Calculated properties

r2SCAN ΔSCF on r2SCAN+rVV10 geometries gives a C atom (bonded to H, 2 C and Mo; one of 12 alike) of intact adsorbed Mo(C6H6)2 on surface of dried amorphous SiO₂, with exposed Si atoms under strain and 1.4 free OH per square nanometre (adsorbate coverage of 0.69 per nm²) (remark: not checked against measurements; one small patch, and a learned potential made the glass; the surface is metastable, as it has a lower form) a core-level C 1s binding-energy shift (relative to C bonded to H, 2 C and Mo in gaseous Mo(C6H6)2) of 1.20 eV, an initial-state part of the C 1s shift (relative to C bonded to H, 2 C and Mo in gaseous Mo(C6H6)2) of 1.88 eV and a final-state (screening) part of the C 1s shift (relative to C bonded to H, 2 C and Mo in gaseous Mo(C6H6)2) of -0.68 eV. HSE06 gives Si_Hf–v_O in polar orthorhombic hafnium dioxide (Pca2₁) (charge +1, spin 1/2, on the O site with 4 Hf at a mean 2.18 Å, about C1 symmetry, nucleus: Hf with 6 O at 2.03 to 2.23 Å, 3.48 Å from the atom with the most spin) (remark: hardly checked against measurements for such a metal; the electron may be partly the host's own; the orbital term is left out, and may be large; the isotropic part lacks core polarization) a principal component of A(¹⁷⁷Hf) with the smallest absolute value of 90.3 MHz, an intermediate-magnitude principal value of the ¹⁷⁷Hf hyperfine tensor of 96.3 MHz and a hafnium-177 hyperfine interaction tensor eigenvalue farthest from zero of 127 MHz. HSE06 ΔSCF on r2SCAN geometries gives Irᵢ in α-aluminium oxide (R3̄c) (charge +3, atom: Ir with 6 O at 1.98 to 2.08 Å and 2 Al at 2.26 to 2.56 Å, part of the defect) (remark: such values missed their lab check, which had only other elements; metastable, as the same atoms form a lower defect; the frozen core may make Ir's shifts too large) a ΔEB(Ir 4f) relative to Ir_Al (q = 0) of 1.91 eV. HSE06 (partly with r2SCAN force constants) + T-matrix and Boltzmann transport predicts that Ti on C's site in 3C-SiC (F-43m) (charge +1, 1 unpaired electron, Ti relaxed off the site, like an interstitial beside a vacancy, no free-carrier scattering) (remark: the same calculation in r2SCAN missed its lab check on dopants that give free carriers; the defect's scattering is probably a little low; leaves out scattering by the defect's spin or reorientation; may not be converged in the phonon mesh; from a small supercell, whose images affect the defect strongly) has a n_defect for a 10% reduction in κL at room temperature of 1.9e+18 per cm³ and a n_defect for a 50% reduction in κL at room temperature of 3.5e+19 per cm³.